Simulation summary

- an O vacancy with 2 Al in place of 2 Hf beside it near the interface of monoclinic HfO2(001) on amorphous SiO2, 0.2 Å into the monoclinic HfO2 from interface 1: HSE06 (remark: one site in one model) net spin magnetic moment in charge state -1 1 μ_B, highest Hirshfeld atomic spin density, on Si, q = -1 0.63 μ_B
- interstitial H atom close to the interface between SiO₂ and 4H-SiC(11̄00), within amorphous SiO₂, 1.8 Å off interface 2, attached to 1 O in charge state q = +1, to 1 C in charge state q = -1: HSE06 (remark: one site in one model; its depth differs with its charge) net spin magnetic moment in charge state -1 0.00 μ_B, d(H–C), shortest bond of the H atom, q = -1 1.102 angstrom, Q(H) from IAO analysis, charge state -1 0.23 e
- Si replacing Hf near the interface of an amorphous HfO₂ layer on amorphous In₃GaZn₂O₈, a-HfO₂ side, 1.5 Å from interface 1, site with 6 O nearest neighbors: HSE06 (remark: one site in one model) net spin magnetic moment in charge state 0 0.00 μ_B, d(Si–O), shortest bond of the Si atom, q = 0 1.645 angstrom, Q(Si) from IAO analysis, charge state 0 1.71 e